DFT results

- bare TiN(100) slab, (cyclopentadienyl)tris(dimethylamido)zirconium adsorbed, 1.16 nm² supercell: optB88-vdW//r²SCAN+rVV10 (remark: not checked against measurements; crowded by its periodic images) molecular E<sub>ads</sub>, negative for exothermic adsorption -2.25 eV
- disordered RuO2 layer on Ru(0001), with 3.8 OH per nm² (a model of ruthenium's native oxide), H2 adsorbed on a full inhibitor layer of aniline (bound by aniline + OH* → C6H6N* + H2O; 3.8 per nm²), 1.57 nm² cell: r²SCAN+rVV10 (remark: this method missed its lab check on layers' densities and losses; one patch of a glass that a learned potential made) molecular E<sub>ads</sub>, negative for exothermic adsorption -0.05 eV
- amorphous Al2O3 with 7.2 F per nm², HfCl4 adsorbed on a full inhibitor layer of aniline (bound by aniline → aniline*; 0.9 per nm²), 1.11 nm² cell: rev-vdW-DF2//r²SCAN+rVV10 (remark: not checked against measurements; one patch of a glass that a learned potential made; the slab has a lower form) molecular E<sub>ads</sub>, negative for exothermic adsorption -1.10 eV
- amorphous SiO2 with 4.1 OH per nm², MoO2Cl2 adsorbed on a full inhibitor layer of octylphosphonic acid (bound by OctPO3H2 + OH* → PC8H18O3* + H2O; 4.1 per nm²), 1.45 nm² cell: rev-vdW-DF2//r²SCAN+rVV10 (remark: not checked against measurements; one patch of a glass that a learned potential made; the slab has a lower form) molecular E<sub>ads</sub>, negative for exothermic adsorption -0.44 eV
- clean W(110), bis(acetylacetonato)dioxomolybdenum adsorbed on a full inhibitor layer of aniline (bound by aniline → C6H6N* + ½ H2; 2.7 per nm²), 1.48 nm² supercell: r²SCAN+rVV10 (remark: not checked against measurements) molecular E<sub>ads</sub>, negative for exothermic adsorption -3.11 eV
- bare Ir(111), bis(ethylcyclopentadienyl)ruthenium adsorbed on a full inhibitor layer of aniline (bound by aniline → aniline*; 1.3 per nm²), less one molecule per cell,, 1.59 nm² cell: rev-vdW-DF2//r²SCAN+rVV10 (remark: not checked against measurements) molecular E<sub>ads</sub>, negative for exothermic adsorption -1.08 eV
- amorphous HfO2 with 6.7 OH per nm², H2O adsorbed on a full inhibitor layer of pivalic acid (bound by tBuCOOH + OH* → C5H9O2* + H2O; 3.3 per nm²), 1.19 nm² cell: rev-vdW-DF2//r²SCAN+rVV10 (remark: r2SCAN+rVV10 missed its lab check on layers' densities and losses; includes a rearrangement of the surface; one patch of a glass that a learned potential made) molecular E<sub>ads</sub>, negative for exothermic adsorption -0.80 eV
- clean Ru(0001), dicarbonyl(cyclopentadienyl)cobalt adsorbed on a full inhibitor layer of acetic acid (bound by AcOH → C2H3O2* + ½ H2; 7.6 per nm²), less one molecule per cell,, 1.57 nm² supercell: rev-vdW-DF2//r²SCAN+rVV10 (remark: not checked against measurements) molecular E<sub>ads</sub>, negative for exothermic adsorption -0.42 eV
- bare cubic TaN(100), distorted, tetrakis(dimethylamido)hafnium adsorbed on a full inhibitor layer of (dimethylamino)trimethylsilane (bound by SiMe3(NMe2) → SiC5H14N* + ½ H2; 1.9 per nm²), 1.54 nm² supercell: rev-vdW-DF2//r²SCAN+rVV10 (remark: not checked against measurements; its electronic state is in doubt; the ideal slab's distortion is peculiar to this cell) molecular E<sub>ads</sub>, negative for exothermic adsorption -0.85 eV
- clean Cu(111), tricarbonyl(1,3-cyclohexadiene)ruthenium adsorbed on a full inhibitor layer of acetic acid (bound by AcOH → C2H3O2* + ½ H2; 6.7 per nm²), less one molecule per cell,, 1.48 nm² supercell: r²SCAN+rVV10 (remark: not checked against measurements) molecular E<sub>ads</sub>, negative for exothermic adsorption -0.68 eV
- wurtzite CoO(0001) with 5.7 bridging OH per nm² (a model of native cobalt oxide), tricarbonyl(trimethylenemethane)ruthenium adsorbed on a full inhibitor layer of butanethiol (bound by BuSH + OH* → C4H9S* + H2O; 5.7 per nm²), 1.40 nm² supercell: HSE06-D3(BJ)//r²SCAN+rVV10 (remark: not checked against measurements) molecular E<sub>ads</sub>, negative for exothermic adsorption -0.34 eV
- hydroxylated m-ZrO<sub>2</sub>(-111) with 4.5 bridging OH/nm², MoCl5 adsorbed on a full inhibitor layer of butylphosphonic acid (bound by BuPO3H2 + OH* → PC4H10O3* + H2O; 4.5 per nm²), 1.33 nm² supercell: rev-vdW-DF2//r²SCAN+rVV10 (remark: not checked against measurements; the reference layer relaxed to a lower form) molecular E<sub>ads</sub>, negative for exothermic adsorption -0.57 eV